First-principles data

NaInS2 (R-3m) by r²SCAN => electron density of states mass 0.95 m_e, effective density of conduction states at 300 K 2.3e+19 per cm³, distance to the next conduction band 2.52 eV, hole mass 0.96 m_e, hole density of states mass 5.5 m_e, effective density of valence states at 300 K 3.2e+20 per cm³
Pa2N3F (C2/m) by r²SCAN => electron density of states mass 12 m_e, effective density of conduction states at 300 K 1e+21 per cm³, distance to the next conduction band 0.01 eV, hole mass 1.6 m_e, hole density of states mass 5.3 m_e, effective density of valence states at 300 K 3e+20 per cm³
CsBiCdTe3 (Cmcm) by r²SCAN+rVV10 => electron density of states mass 0.94 m_e, effective density of conduction states at 300 K 2.3e+19 per cm³, distance to the next conduction band 0.66 eV, hole mass 0.64 m_e, hole density of states mass 1.1 m_e, effective density of valence states at 300 K 2.8e+19 per cm³
Rb3TlNp3S8 (R-3m) by r²SCAN+rVV10 => electron density of states mass 16 m_e, effective density of conduction states at 300 K 1.6e+21 per cm³, distance to the next conduction band of its spin 0.00 eV, distance to the conduction bottom of the other spin 0.98 eV, hole mass 1.5 m_e, hole density of states mass 3.9 m_e
CrVO4-type TiPO4 by r²SCAN+U => electron density of states mass 4.1 m_e, effective density of conduction states at 300 K 2e+20 per cm³, distance to the next conduction band of its spin 0.00 eV, hole mass 9.9 m_e, hole density of states mass 20 m_e, effective density of valence states at 300 K 2.2e+21 per cm³
TlCu3Se2 (C2/m) by r²SCAN => electron density of states mass 0.74 m_e, effective density of conduction states at 300 K 1.6e+19 per cm³, distance to the next conduction band 0.53 eV, hole mass 0.50 m_e, hole density of states mass 1.7 m_e, effective density of valence states at 300 K 5.6e+19 per cm³
Rb4PoO (Cmcm) by r²SCAN+rVV10 => electron density of states mass 0.27 m_e, effective density of conduction states at 300 K 3.6e+18 per cm³, distance to the next conduction band 1.07 eV, hole mass 9.1 m_e, hole density of states mass 6.6 m_e, effective density of valence states at 300 K 4.3e+20 per cm³
RbCrUO6(OH)·H2O (P2_1/c) by r²SCAN => electron density of states mass 10 m_e, effective density of conduction states at 300 K 8.3e+20 per cm³, distance to the next conduction band 0.00 eV, hole mass 21 m_e, hole density of states mass 14 m_e, effective density of valence states at 300 K 1.4e+21 per cm³
Ca3Ge3Mo2O12 (Ia-3d) by r²SCAN+U => electron density of states mass 0.48 m_e, effective density of conduction states at 300 K 8.3e+18 per cm³, distance to the next conduction band of its spin 0.96 eV, hole mass 5.3 m_e, hole density of states mass 7.5 m_e, effective density of valence states at 300 K 5.1e+20 per cm³
ordered Ba1.5Sr0.5GeO4 (P-3m1) by r²SCAN => electron density of states mass 0.41 m_e, effective density of conduction states at 300 K 6.5e+18 per cm³, distance to the next conduction band 0.60 eV, hole mass 5.9 m_e, hole density of states mass 9.8 m_e, effective density of valence states at 300 K 7.6e+20 per cm³
CsTlGeS3 (P-1) by r²SCAN+rVV10 => electron density of states mass 1.7 m_e, effective density of conduction states at 300 K 5.6e+19 per cm³, distance to the next conduction band 0.85 eV, hole mass 1.4 m_e, hole density of states mass 1.5 m_e, effective density of valence states at 300 K 4.5e+19 per cm³
Rb2TeO3 (C2/m) by r²SCAN => electron density of states mass 2.2 m_e, effective density of conduction states at 300 K 7.9e+19 per cm³, distance to the next conduction band 0.56 eV, hole mass 6.0 m_e, hole density of states mass 9.9 m_e, effective density of valence states at 300 K 7.8e+20 per cm³
C14H15NO3S (P2_1) by r²SCAN+rVV10 => electron density of states mass 9.2 m_e, effective density of conduction states at 300 K 7e+20 per cm³, distance to the next conduction band 0.00 eV, hole mass 9.3 m_e, hole density of states mass 6.9 m_e, effective density of valence states at 300 K 4.6e+20 per cm³
Fr5PuO6 (C2/m) by r²SCAN+rVV10 => electron density of states mass 14 m_e, effective density of conduction states at 300 K 1.3e+21 per cm³, distance to the next conduction band of its spin 0.00 eV, distance to the conduction bottom of the other spin 0.16 eV, hole mass 2.1 m_e, hole density of states mass 3.0 m_e
Rb2KInCl4 (P2/m) by r²SCAN+rVV10 => electron density of states mass 0.73 m_e, effective density of conduction states at 300 K 1.6e+19 per cm³, distance to the next conduction band 0.78 eV, hole mass 4.4 m_e, hole density of states mass 4.4 m_e, effective density of valence states at 300 K 2.3e+20 per cm³
Ba2HfTcO6 (Fm-3m) by r²SCAN => electron density of states mass 1.7 m_e, effective density of conduction states at 300 K 5.7e+19 per cm³, distance to the next conduction band of its spin 0.65 eV, hole mass 2.1 m_e, hole density of states mass 3.4 m_e, effective density of valence states at 300 K 1.6e+20 per cm³
Cd3(AsO4)2 (P-1) by r²SCAN => electron density of states mass 0.30 m_e, effective density of conduction states at 300 K 4.1e+18 per cm³, distance to the next conduction band 3.70 eV, hole mass 3.3 m_e, hole density of states mass 5.5 m_e, effective density of valence states at 300 K 3.2e+20 per cm³
Ca3Fe2Si4O14 (C2/c) by r²SCAN+U => electron density of states mass 22 m_e, effective density of conduction states at 300 K 2.6e+21 per cm³, distance to the next conduction band of its spin 0.00 eV, distance to the conduction bottom of the other spin 0.07 eV, hole mass 3.5 m_e, hole density of states mass 3.1 m_e
LiCe(BH4)3Cl (I-43m) by r²SCAN => electron density of states mass 29 m_e, effective density of conduction states at 300 K 3.9e+21 per cm³, distance to the next conduction band of its spin 0.00 eV, distance to the conduction bottom of the other spin 0.86 eV, hole density of states mass 29 m_e, effective density of valence states at 300 K 4e+21 per cm³
Cs2BaCd2S4 (C2/m) by r²SCAN+rVV10 => electron density of states mass 0.32 m_e, effective density of conduction states at 300 K 4.6e+18 per cm³, distance to the next conduction band 0.81 eV, hole mass 1.9 m_e, hole density of states mass 5.5 m_e, effective density of valence states at 300 K 3.2e+20 per cm³
NaLaEuF6 (P3) by r²SCAN => electron density of states mass 32 m_e, effective density of conduction states at 300 K 4.6e+21 per cm³, distance to the next conduction band of its spin 0.10 eV, distance to the conduction bottom of the other spin 0.01 eV, distance to the next valence band of its spin 0.00 eV
CsBa2Ti2F11 (I-4m2) by r²SCAN+U => electron density of states mass 12 m_e, effective density of conduction states at 300 K 1.1e+21 per cm³, distance to the next conduction band of its spin 0.00 eV, distance to the conduction bottom of the other spin 0.65 eV, hole density of states mass 21 m_e, effective density of valence states at 300 K 2.4e+21 per cm³
Mg2GaPN4 (Pmn2_1) by r²SCAN => electron density of states mass 0.34 m_e, effective density of conduction states at 300 K 4.9e+18 per cm³, distance to the next conduction band 1.36 eV, hole mass 1.8 m_e, hole density of states mass 3.5 m_e, effective density of valence states at 300 K 1.7e+20 per cm³
Cs2PaBr2Cl4 (C2/m) by r²SCAN+rVV10 => electron density of states mass 7.4 m_e, effective density of conduction states at 300 K 5.1e+20 per cm³, distance to the next conduction band of its spin 0.01 eV, distance to the conduction bottom of the other spin 0.43 eV, hole density of states mass 19 m_e, effective density of valence states at 300 K 2.1e+21 per cm³
RbIn4I5 (I4/m) by r²SCAN+rVV10 => electron density of states mass 1.0 m_e, effective density of conduction states at 300 K 2.6e+19 per cm³, distance to the next conduction band 0.34 eV, hole mass 0.50 m_e, hole density of states mass 1.4 m_e, effective density of valence states at 300 K 4.2e+19 per cm³
ordered AuBSe1.5S0.5 (C2) by r²SCAN => electron density of states mass 0.21 m_e, effective density of conduction states at 300 K 2.4e+18 per cm³, distance to the next conduction band 0.46 eV, hole mass 0.70 m_e, hole density of states mass 1.9 m_e, effective density of valence states at 300 K 6.5e+19 per cm³
CoGaF5 (C2/c) by r²SCAN+U => electron density of states mass 2.1 m_e, effective density of conduction states at 300 K 7.4e+19 per cm³, distance to the next conduction band of its spin 0.08 eV, hole density of states mass 24 m_e, effective density of valence states at 300 K 2.9e+21 per cm³, distance to the next valence band of its spin 0.01 eV
Na2LiAs (P63/mmc) by r²SCAN => electron density of states mass 0.15 m_e, effective density of conduction states at 300 K 1.5e+18 per cm³, distance to the next conduction band 2.48 eV, hole mass 1.1 m_e, hole density of states mass 3.7 m_e, effective density of valence states at 300 K 1.8e+20 per cm³
ScAl2CON (R-3m) by r²SCAN => electron density of states mass 3.2 m_e, effective density of conduction states at 300 K 1.4e+20 per cm³, distance to the next conduction band 0.12 eV, hole mass 0.59 m_e, hole density of states mass 1.7 m_e, effective density of valence states at 300 K 5.6e+19 per cm³
CsAuSe2 (P4/mbm) by r²SCAN+rVV10 => electron density of states mass 2.2 m_e, effective density of conduction states at 300 K 8.5e+19 per cm³, distance to the next conduction band 0.00 eV, hole mass 1.1 m_e, hole density of states mass 2.1 m_e, effective density of valence states at 300 K 7.7e+19 per cm³
TiSi2O6 (C2/c) by r²SCAN => electron density of states mass 16 m_e, effective density of conduction states at 300 K 1.6e+21 per cm³, distance to the next conduction band 0.05 eV, hole mass 2.7 m_e, hole density of states mass 5.8 m_e, effective density of valence states at 300 K 3.5e+20 per cm³
InZr3F15 (R-3c) by r²SCAN => electron density of states mass 14 m_e, effective density of conduction states at 300 K 1.3e+21 per cm³, distance to the next conduction band 0.00 eV, hole mass 20 m_e, hole density of states mass 21 m_e, effective density of valence states at 300 K 2.4e+21 per cm³